crystal & space group & system & method & shortest distance between the two Hf atoms [Å] \\
\hline
Hf2Nb16C15 & P1 & pair in the close arrangement & DFT (r2SCAN) & 3.133 \\
HfSc8Ge3N3 & P1 & pair in the close arrangement & DFT (r2SCAN) & 3.118 \\
HfNi7Mn8 & I4/mmm & pair in the close arrangement & DFT (r2SCAN) & 2.857 \\
Pt12HfIn7 & P3m1 & pair arrangement: intermediate & DFT (r2SCAN) & 4.173 \\
Hf2Zr16Zn3N3 & P-1 & far pair & DFT (r2SCAN) & 4.447 \\
HfTi7Zn4N4 & Aem2 & far pair & DFT (r2SCAN) & 5.167 \\
HfNb5Mn4Ru2 & Imm2 & pair arrangement: intermediate & DFT (r2SCAN) & 4.357 \\